Computed values

- tetragonal carbon disulfide (CS2) (No. 136), +1.5% biaxial strain parallel to (001): r2SCAN+D3(BJ) lowest optical phonon at the zone centre (negative if imaginary) 53.94 cm⁻¹
- orthorhombic lanthanum iron germanide La2FeGe4 (No. 38): PET-OMat-S (machine-learned potential) lowest optical phonon at the zone centre (negative if imaginary) 68.26 cm⁻¹
- trigonal mercury zinc antimonide Hg2ZnSb2 (No. 156): DFT (PBEsol) lowest optical phonon at the zone centre (negative if imaginary) 34.09 cm⁻¹
- tetragonal ordered Sn0.25Ge0.75 (No. 115): DFT (LDA) lowest optical phonon at the zone centre (negative if imaginary) 59.20 cm⁻¹
- orthorhombic Al7 In1 N2 Sb6 (No. 25): PET-OMAD-S (machine-learned potential) lowest optical phonon at the zone centre (negative if imaginary) -190.2 cm⁻¹
- monoclinic Zr3Ti2VNi2 intermetallic (No. 5): PET-OMat-S (machine-learned potential) lowest optical phonon at the zone centre (negative if imaginary) 78.78 cm⁻¹
- orthorhombic vanadium chromium gallium boride VCr2GaB4 (No. 47): SevenNet-l3i5 (machine-learned potential) lowest optical phonon at the zone centre (negative if imaginary) 131.6 cm⁻¹
- trigonal NiAuAgSn2 intermetallic (No. 156): DFT (PBEsol) lowest optical phonon at the zone centre (negative if imaginary) 63.21 cm⁻¹
- monoclinic S1 Sb2 Se1 Te1 (No. 12): PET-OMat-S+D3(BJ) (machine-learned potential) lowest optical phonon at the zone centre (negative if imaginary) 43.00 cm⁻¹
- orthorhombic copper cobalt tin sulfide CuCoSnS4 (No. 74): PET-OMat-S (machine-learned potential) lowest optical phonon at the zone centre (negative if imaginary) 77.07 cm⁻¹
- orthorhombic MnPd5 intermetallic (No. 65): MACE-MPA-0 (machine-learned potential) lowest optical phonon at the zone centre (negative if imaginary) 107.2 cm⁻¹
- C12H6Se6 (C2/c), at 2 GPa: r2SCAN+D3(BJ) lowest optical phonon at the zone centre (negative if imaginary) 47.90 cm⁻¹
- cubic TaVW2 intermetallic (No. 225): PET-MAD-S 1.6 (machine-learned potential) lowest optical phonon at the zone centre (negative if imaginary) 141.6 cm⁻¹
- triclinic K2 Sb2 Se3 Te1 (No. 1): PET-OMat-S+D3(BJ) (machine-learned potential) lowest optical phonon at the zone centre (negative if imaginary) 33.83 cm⁻¹
- cubic Hg4 N12 P6 S1 (No. 217): PET-OMat-S (machine-learned potential) lowest optical phonon at the zone centre (negative if imaginary) 61.74 cm⁻¹
- cubic niobium iridium silicide NbIrSi (No. 216): DFT (PBEsol) lowest optical phonon at the zone centre (negative if imaginary) 234.8 cm⁻¹, birefringence (extraordinary less ordinary index) 0.000
- rhombohedral Cd1 Hg1 S1 Te1 (No. 160): PET-OMat-S (machine-learned potential) lowest optical phonon at the zone centre (negative if imaginary) 14.96 cm⁻¹
- RuPtAgAl (F-43m): rVV10 lowest optical phonon at the zone centre (negative if imaginary) 100.2 cm⁻¹
- cubic Ru7Ni intermetallic (No. 225): SevenNet-0 (machine-learned potential) lowest optical phonon at the zone centre (negative if imaginary) -101.9 cm⁻¹
- Sc3BiN (Pm-3m): rev-vdW-DF2 lowest optical phonon at the zone centre (negative if imaginary) 131.4 cm⁻¹
- hexagonal molybdenum phosphide (MoP) (No. 194): DFT (LDA) lowest optical phonon at the zone centre (negative if imaginary) 180.7 cm⁻¹
- BeAg2SnS4 (I-42m): PET-MAD-S 1.6 (machine-learned potential) lowest optical phonon at the zone centre (negative if imaginary) 51.69 cm⁻¹
- monoclinic V8CrMo intermetallic (No. 12): MACE-MPA-0 (machine-learned potential) lowest optical phonon at the zone centre (negative if imaginary) 155.0 cm⁻¹
- UAs (P63/mmc): MACE-MPA-0 (machine-learned potential) lowest optical phonon at the zone centre (negative if imaginary) 48.27 cm⁻¹